We ran PBEsol on the (10-10) surface of Ni2P (space group P-62m) (10.1 Å film) and found that its average nearest-neighbor distance is 2.202 Å, its height difference between the highest and lowest nuclei in the film is 8.585 Å and its shortest interatomic distance is 2.142 Å.
When platinum dialuminide(100) surface (space group No. 140) (12.2 Å thick layer) is calculated with PBE, the surface energy σ is 1.4 J m⁻².
When CuPt-ordered In$_{0.5}$Ga$_{0.5}$Sb(11$\bar{2}$0) surface (6.7 Å thick layer) is calculated with PBE+D4, the valence band maximum below the vacuum level is 4.5 eV.
When a F$_{O}$ center (next to 2 Ti) in Ba$_{2}$TiNbO$_{6}$ (space group No. 65) (1 out of 18) is calculated with PBEsol, the substitution energy is -0.2 eV.
We ran PET-OMat-S (machine-learned potential) on a neutral Br vacancy (site 2 of 3) in CsAlBr4 (space group Pnma) (24-atom cell, from the pure elements) and found that its formation energy is 3.3 eV.
When CdGa$_{4}$As$_{4}$S(11$\bar{2}$0) surface (space group No. 160) (4.0 Å thick layer) is calculated with LDA, the electron affinity χ is 3.7 eV.
We ran HSE06@PBE on an ultrathin sheet of Si$_{3}$H (space group No. 164) (2 layers thick) and found that its valence band maximum below the vacuum level is 5.0 eV.
When Pb$_{6}$TeS$_{2}$Se$_{3}$ (space group No. 8) is calculated with r2SCAN (remark: doubtful), the m$_{e}$* is 0.20 mₑ.
When VReSi₄ (space group C2/m) is calculated with PBEsol, the shortest interatomic distance is 2.507 Å.
We ran PBE on ordered Sc$_{0.75}$Al$_{0.25}$N(010) surface (space group No. 12) (6.2 Å thick layer) and found that its valence band maximum below the vacuum level is 3.5 eV.
We ran PBEsol on the (010) surface of VPtNi (space group Imm2) (7.3 Å film) and found that its density of electronic states g(E) within roughly 0.2 eV on either side of the Fermi level is 1.315 states/eV per atom.
We ran PBEsol on the (11-20) surface of HfWN2 (space group P-6m2) (8.7 Å film) (remark: doubtful: it includes the strain energy of another functional's geometry) and found that its surface energy σ is 2.8 J m⁻².